{"compound": "Bi2MgO6", "space_group": "P42/mnm", "method": "r2SCAN", "bulk modulus K [GPa]": 142}
{"compound": "ZrMoN2", "space_group": "R-3m", "method": "r2SCAN", "bulk modulus K [GPa]": 295}
{"compound": "BaRh2Sn2", "space_group": "I4/mmm, no. 139", "method": "PBEsol", "bulk modulus K [GPa]": 74}
{"compound": "LaPdO3", "space_group": "Pnma, no. 62", "method": "r²SCAN+rVV10", "bulk modulus K [GPa]": 180}